At the DFT (r2SCAN) level, Mg4Pd2GaAl (P-6) shows a ΔEf of -0.5 eV/atom.
At the DFT (PBEsol) level, Pd3Ni3GeSi5 (P4mm) shows a calculated E_gap of 0.0 eV.
At the hybrid DFT (HSE06) level, Cs2Rb2AgAuP2 (C2) shows an effective mass of electrons of 0.46 m_e.
According to HSE06+D3, In4Te2SeS (R3m) (+1.5% biaxial strain in the (0001) plane) has a V/N of 33 Å^3/atom.
At the TPSS level, Pd3Au3In2 (Pmmm) shows a reflectivity R(λ = 589 nm) of 59.71 %, a refractive index at 589 nm of 2.425, an optical extinction coefficient at a wavelength of 589 nm of 3.514, a refractive index at 193 nm of 1.443 and an optical extinction coefficient at a wavelength of 193 nm of 1.783.
According to DFT (r2SCAN), In3GaN3Sb (Amm2) has a V/N of 19 Å^3/atom.
At the hybrid DFT (HSE06) level, an isolated sheet of vanadium(III) bromide (on the lattice of VCl3) (remark: doubtful: the cells may be in different spin or electronic states, so their differences needn't come from the stated change) shows a maximum local spin moment of 1.903 Bohr magnetons.
At the DFT (LDA) level, Mg7In (P-6m2) shows an electronic density of states near the Fermi level (within about 0.2 eV) of 0.392 states/eV per atom.